Computed values

monoclinic PtPdNi2Si4 in Pm, #6 | DFT (PBE) | lattice parameter a: 5.408 Å | unit cell dimension b: 3.449 Å | unit cell dimension c: 5.876 Å | crystallographic density D_x: 8.050 g/cm³ | average distance from each atom to its closest neighbor: 2.342 Å | β (conventional cell): 90.06 degrees
monoclinic Pb2RuSnO6 in C2/m, #12 | MACE-MPA-0 (machine-learned potential) | bulk modulus: 136 GPa
Fe in Fm-3m | r2SCAN meta-GGA (remark: doubtful) | elastic stiffness c44: 267.4 GPa | isotropic Poisson ratio (VRH): 0.256 | longitudinal sound velocity v_l (polycrystalline): 7.756 km/s | polycrystalline transverse sound velocity: 4.442 km/s | elastic Debye temperature θ_D: 683.6 K [expt.: Fe (Im-3m): Poisson's ratio 0.293 (293 K, soft), longitudinal speed of sound 5950 m/s (293 K), transverse speed of sound 3.25 km/s; Fe (α, Im-3m): Debye temperature 467 K (bulk)]
Au7Cu in C2/m, +3% biaxial strain in the (100) plane | DFT (PBEsol) (remark: doubtful) | strain-induced change in total energy: 14.52 meV per atom